r2SCAN predicts that SrIr$_{2}$GeSi (space group #107) has a 3p-projected electron count per Si site in the occupied bands of 2.9 and a Si 3p-band center vs. E$_{F}$ (occupied states) of -4.21 eV.
r2SCAN gives Y$_{3}$TaPd$_{12}$ (space group #123) a cell volume per atom of 16.6 Å³/atom.
r2SCAN gives BaGa$_{4}$Sn$_{12}$ (space group #204) a N(E$_{F}$) including spin-orbit coupling of 0.47 per eV per atom.
r2SCAN gives Ti$_{5}$Zn$_{2}$Sn (space group #139) a second-order elastic constant C$_{11}$ of 154 GPa, a second-order elastic constant C$_{12}$ of 104 GPa, a second-order elastic constant C$_{13}$ of 90.0 GPa, a second-order elastic constant C$_{33}$ of 158 GPa, a second-order elastic constant C$_{44}$ of 93.4 GPa and a second-order elastic constant C$_{66}$ of 96.4 GPa.
r2SCAN predicts that VNi$_{4}$Pt$_{3}$ (space group #139) has a V atomic magnetic moment μ(V) of -1.00 μB and a Ni atomic magnetic moment μ(Ni) of 0.30 μB.
r2SCAN predicts that tetragonal copper nitroprusside (CuFe(NO)(CN)$_{5}$) has a max. atomic-sphere spin moment m$_{s}$ of 0.73 μB.
r2SCAN+rVV10 gives C$_{18}$H$_{15}$NO$_{4}$ (space group #2) an energy above the hull (EAH) of 211 meV/atom, an atomization energy per atom of 5.20 eV per atom and a density of 1.52 g/cm³.
r2SCAN+U gives FeSn2F11 (space group Ibam) an iron electric field gradient (V$_{zz}$) of 8.18 ×10²¹ V/m², an EFG asymmetry parameter η at the Fe site of 0.53, a tin electric field gradient (V$_{zz}$) of 4.28 ×10²¹ V/m² and an EFG asymmetry parameter η at the Sn site of 0.10.
r2SCAN predicts that Ba$_{2}$MgAg$_{4}$In$_{3}$ (space group #115) has a CIELAB lightness L* of 85, a CIELAB a* of -4, a b* (CIELAB color) of 7 and a metric chroma C*$_{ab}$ of 8.
r2SCAN gives BaScPt$_{2}$Al (space group #119) a Sc quadrupolar coupling constant C$_{Q}$ (absolute value) of 17.6 MHz, a maximum scandium nuclear quadrupole resonance (NQR) frequency of 3.77 MHz and an aluminum electric field gradient (V$_{zz}$) of 0.00 ×10²¹ V/m².
r2SCAN predicts that Ca$_{2}$AlTiSi$_{2}$O$_{9}$F (space group #2) has a m*$_{DOS}$ (electrons) of 4.3 m_e, an effective conduction band density of states (300 K) of 2.2e+20 per cm³, a gap to the next-higher conduction band of 0.04 eV, a m$_{h}$* of 9.3 m_e, a hole density-of-states effective mass of 11 m_e and a N$_{v}$ at 300 K of 9.2e+20 per cm³.
r2SCAN predicts that Ag2SnSiS4 (space group Pmn21) has a cell volume per atom of 22.8 Å³/atom.